Within r2SCAN meta-GGA, CaPdO3 (P6322) is found to have a shortest Pd–O bond length of 2.01 Å and a shortest Ca–O bond length of 2.38 Å.
Within r2SCAN meta-GGA, orthorhombic Sc₁₃Hf₃ (Amm2) is found to have a shortest Sc–Hf bond length of 3.14 Å and a NN Sc–Sc separation of 3.15 Å.
cubic RbTaBr₆ (F4̄3m) was studied in r2SCAN+rVV10, where its shortest Ta–Br bond length equals 2.52 Å and its shortest Rb–Br bond length equals 3.69 Å.
rhombohedral Nb₃V₃Ir₂ (R32) was studied in r2SCAN meta-GGA, where its shortest Nb–V bond length equals 2.48 Å and its shortest V–Ir bond length equals 2.74 Å.